DFT results

Formula; Space group; Theory; Result; observed
TaMoN; No. 129; DFT (PBE); density of states within about 0.2 eV of the Fermi level 0.273 states/eV per atom; -
cubic strontium molybdenum trioxide; No. 221; DFT (PBEsol); "density of states within about 0.2 eV of the Fermi level 0.349 states/eV per atom; shear modulus (Hill average) 84.05 GPa; Young's modulus (Hill average) 221.4 GPa; elastic constant C11 367.0 GPa; elastic constant C12 119.5 GPa; elastic constant C44 64.58 GPa"; shear modulus = 70 GPa (cubic perovskite)